We ran r2SCAN+rVV10 on bare TiO<sub>2</sub>-terminated tetragonal SrTiO<sub>3</sub>(001) after adsorption of 9.9 HF per nm² (1.21 nm² supercell) (remark: a rebuilt layer, which a real surface needn't reach) and found that its Q<sub>Bader</sub> (mean, before modification) of surface Ti that ends up bonded to 2 added F is 2.29 e, its q_Ti from Bader analysis, averaged over surface Ti with 2 bonded added F, after modification is 2.38 e, its mean Ti–O back-bond length before modification, for back bonds that stay intact, surface Ti bonded to 2 of the added F is 1.910 Å and its final mean length of surviving Ti–O back bonds at surface Ti coordinated by 2 added F is 1.918 Å.